Simulation summary

r2SCAN molecular dynamics gives the recoil ejection of SiCl from the surface of Si0.5Ge0.5(100)-(2×1), with one H on each dimer atom, then modified (H replaced by Cl: 6.5 per nm²) (kick along the outward normal to the group SiCl as a whole, which has 3 Si-Ge bonds to the surface and whose Si lies 2.03 Å below the highest atom, 1.22 nm² cell at 0 K) (remark: not checked against measurements) an estimated outward translational kinetic energy of emitted SiCl far from the surface, given a recoil of 7.543 eV of 0.24 eV and an estimated outward translational kinetic energy of emitted SiCl far from the surface, given a recoil of 8.157 eV of 1.07 eV.